Cr2SnTeO8 (space group Cmmm); r2SCAN+U and HSE06; frequency of the strongest IR mode 502 cm-1; intensity of the strongest IR band 3499 km/mol; total IR intensity 9655 km/mol; highest longitudinal-optic (LO) polar mode frequency 800 cm-1
SrAlGeH (space group P3m1, no. 156); r2SCAN; frequency of the strongest IR mode 825 cm-1; intensity of the strongest IR band 3668 km/mol; total IR intensity 7249 km/mol; highest longitudinal-optic (LO) polar mode frequency 1375 cm-1
calcite-type InBO3 (space group R-3c); r2SCAN; frequency of the strongest IR mode 1239 cm-1; intensity of the strongest IR band 2730 km/mol; total IR intensity 4064 km/mol; highest longitudinal-optic (LO) polar mode frequency 1389 cm-1
MgMnTe2 (space group P-4m2, no. 115); r2SCAN+rVV10 and PBEsol+U; frequency of the strongest IR mode 239 cm-1; intensity of the strongest IR band 343 km/mol; total IR intensity 802 km/mol; highest longitudinal-optic (LO) polar mode frequency 292 cm-1
Sr2CaTe3 (space group P-3m1, no. 164); r2SCAN+rVV10 and r2SCAN; frequency of the strongest IR mode 150 cm-1; intensity of the strongest IR band 520 km/mol; total IR intensity 1159 km/mol; highest longitudinal-optic (LO) polar mode frequency 213 cm-1
AuGaS2 (space group Cc); r2SCAN; frequency of the strongest IR mode 369 cm-1; intensity of the strongest IR band 199 km/mol; total IR intensity 933 km/mol; highest longitudinal-optic (LO) polar mode frequency 401 cm-1
LaAuOSe (space group Cmme, no. 67); r2SCAN; frequency of the strongest IR mode 425 cm-1; intensity of the strongest IR band 855 km/mol; total IR intensity 2725 km/mol; highest longitudinal-optic (LO) polar mode frequency 514 cm-1
B2 CsBr; r2SCAN+rVV10 and r2SCAN; frequency of the strongest IR mode 78 cm-1; intensity of the strongest IR band 98.7 km/mol; total IR intensity 98.7 km/mol; highest longitudinal-optic (LO) polar mode frequency 116 cm-1; vs experimental value: zone-centre LO phonon 116 cm⁻¹
InSnF3 (space group Cm, no. 8); r2SCAN+rVV10 and r2SCAN; frequency of the strongest IR mode 119 cm-1; intensity of the strongest IR band 474 km/mol; total IR intensity 2108 km/mol; highest longitudinal-optic (LO) polar mode frequency 479 cm-1
Cs2NaCo(CN)6 (space group P21/c, no. 14); r2SCAN; frequency of the strongest IR mode 2181 cm-1; intensity of the strongest IR band 317 km/mol; total IR intensity 1777 km/mol; highest longitudinal-optic (LO) polar mode frequency 2186 cm-1
Bi3SbSe6 (space group P21/m, no. 11); r2SCAN+rVV10 and r2SCAN; frequency of the strongest IR mode 76 cm-1; intensity of the strongest IR band 1670 km/mol; total IR intensity 4532 km/mol; highest longitudinal-optic (LO) polar mode frequency 209 cm-1
GeSbSe (space group Pnna, no. 52); r2SCAN+rVV10 and r2SCAN; frequency of the strongest IR mode 241 cm-1; intensity of the strongest IR band 56.4 km/mol; total IR intensity 296 km/mol; highest longitudinal-optic (LO) polar mode frequency 304 cm-1
KPt2S3 (space group R-3m, no. 166); r2SCAN; frequency of the strongest IR mode 322 cm-1; intensity of the strongest IR band 305 km/mol; total IR intensity 491 km/mol; highest longitudinal-optic (LO) polar mode frequency 334 cm-1
Sr3WO6 (space group P21/c); r2SCAN; frequency of the strongest IR mode 308 cm-1; intensity of the strongest IR band 1282 km/mol; total IR intensity 9988 km/mol; highest longitudinal-optic (LO) polar mode frequency 705 cm-1
Ba2Zr7O16 (space group R-3); r2SCAN; frequency of the strongest IR mode 294 cm-1; intensity of the strongest IR band 8293 km/mol; total IR intensity 30475 km/mol; highest longitudinal-optic (LO) polar mode frequency 713 cm-1
PtGaTaO6 (space group P42nm, no. 102); r2SCAN; frequency of the strongest IR mode 559 cm-1; intensity of the strongest IR band 2836 km/mol; total IR intensity 9628 km/mol; highest longitudinal-optic (LO) polar mode frequency 828 cm-1
Tl2PbHfS4 (space group C2/c, no. 15); r2SCAN+rVV10 and r2SCAN; frequency of the strongest IR mode 162 cm-1; intensity of the strongest IR band 1156 km/mol; total IR intensity 4995 km/mol; highest longitudinal-optic (LO) polar mode frequency 325 cm-1
Ba2ErRuO6 (space group Fm-3m); r2SCAN and HSE06; frequency of the strongest IR mode 536 cm-1; intensity of the strongest IR band 6604 km/mol; total IR intensity 12705 km/mol; highest longitudinal-optic (LO) polar mode frequency 718 cm-1
Fe(H2PO2)3 (space group R-3, no. 148); r2SCAN+rVV10 and HSE06; frequency of the strongest IR mode 1050 cm-1; intensity of the strongest IR band 2141 km/mol; total IR intensity 8649 km/mol; highest longitudinal-optic (LO) polar mode frequency 2508 cm-1
Na2UO2(BO3) (space group Cmcm, no. 63); r2SCAN+U and HSE06; frequency of the strongest IR mode 1317 cm-1; intensity of the strongest IR band 2172 km/mol; total IR intensity 7372 km/mol; highest longitudinal-optic (LO) polar mode frequency 1440 cm-1
Ba5B4TeO14 (space group P4/mnc, no. 128); r2SCAN; frequency of the strongest IR mode 1350 cm-1; intensity of the strongest IR band 5763 km/mol; total IR intensity 18461 km/mol; highest longitudinal-optic (LO) polar mode frequency 1446 cm-1
Be2PN3 (space group Cmc21); r2SCAN; frequency of the strongest IR mode 726 cm-1; intensity of the strongest IR band 1626 km/mol; total IR intensity 6970 km/mol; highest longitudinal-optic (LO) polar mode frequency 1199 cm-1
BaYAgS3 (space group P21/m, no. 11); r2SCAN+rVV10 and r2SCAN; frequency of the strongest IR mode 181 cm-1; intensity of the strongest IR band 669 km/mol; total IR intensity 2288 km/mol; highest longitudinal-optic (LO) polar mode frequency 309 cm-1
HfGeS4 (space group Cmc21, no. 36); r2SCAN+rVV10 and r2SCAN; frequency of the strongest IR mode 214 cm-1; intensity of the strongest IR band 488 km/mol; total IR intensity 1407 km/mol; highest longitudinal-optic (LO) polar mode frequency 521 cm-1
Mg3MoO6 (space group R-3, no. 148); r2SCAN; frequency of the strongest IR mode 598 cm-1; intensity of the strongest IR band 2537 km/mol; total IR intensity 11055 km/mol; highest longitudinal-optic (LO) polar mode frequency 814 cm-1
Ba2SiSe3S (space group P21/m, no. 11); r2SCAN+rVV10 and r2SCAN; frequency of the strongest IR mode 504 cm-1; intensity of the strongest IR band 460 km/mol; total IR intensity 1769 km/mol; highest longitudinal-optic (LO) polar mode frequency 528 cm-1
Cu3MoO3F3 (space group R3, no. 146); r2SCAN; frequency of the strongest IR mode 702 cm-1; intensity of the strongest IR band 3121 km/mol; total IR intensity 5577 km/mol; highest longitudinal-optic (LO) polar mode frequency 751 cm-1
SrGeIrO6 (space group P-31c, no. 163); r2SCAN and HSE06; frequency of the strongest IR mode 502 cm-1; intensity of the strongest IR band 3756 km/mol; total IR intensity 7539 km/mol; highest longitudinal-optic (LO) polar mode frequency 716 cm-1
beta-Cu2HgI4 (space group I-42m, no. 121); r2SCAN+rVV10 and r2SCAN; frequency of the strongest IR mode 115 cm-1; intensity of the strongest IR band 180 km/mol; total IR intensity 351 km/mol; highest longitudinal-optic (LO) polar mode frequency 142 cm-1
cubic perovskite LaCrO3; r2SCAN+U and HSE06; frequency of the strongest IR mode 641 cm-1; intensity of the strongest IR band 2350 km/mol; total IR intensity 5299 km/mol; highest longitudinal-optic (LO) polar mode frequency 776 cm-1
BaCdAsF (space group P4/nmm); r2SCAN; frequency of the strongest IR mode 123 cm-1; intensity of the strongest IR band 462 km/mol; total IR intensity 1244 km/mol; highest longitudinal-optic (LO) polar mode frequency 327 cm-1
KBaPO4 (space group Pnma, no. 62); r2SCAN; frequency of the strongest IR mode 1015 cm-1; intensity of the strongest IR band 995 km/mol; total IR intensity 3862 km/mol; highest longitudinal-optic (LO) polar mode frequency 1099 cm-1